amorphous HfAl2O5, one Ar atom, at one cell's bottleneck, in a ring of 4 Al, 2 Hf and 6 O atoms, centred 1.37 Å from the nearest atom of the undisturbed glass, closest contact Ar to Al 2.30 Å by PBE0-D3(BJ) on r²SCAN+rVV10 geometries (remark: not checked against measurements; a learned potential made the glass; bonds of the glass change; the top is approximate, as no saddle converged) → barrier to permeation (highest point of the easiest path through the glass, relative to the free gas) 5.16 eV, barrier to diffusion (highest point of the easiest path through the glass, relative to the lowest site) 3.64 eV